First-principles data

DFT-LDA predicts that rutile-phase TiO2 doped substitutionally with 1 Ba in place of Ti and interstitially with 2 H per 8 formula units (lowest arrangement found, stress-free, space group Cm, the ideal rutile cell's axes a ≤ b) (remark: not checked against measurements; the rutile cell is partly reconstructed) has a lattice constant a of 4.854 Å, a lattice constant b of 5.152 Å, a lattice constant c of 2.957 Å, a volume per formula unit of 36.22 Å³ and a largest deviation of a cell angle from 90° of 11.6 degrees.
r²SCAN gives slip by 1/2[1-10] on (110) in MgO (Fm-3m) (under 3% compressive strain along the plane's normal, counting the work against that constant stress) a slip vector length of 2.973 Å.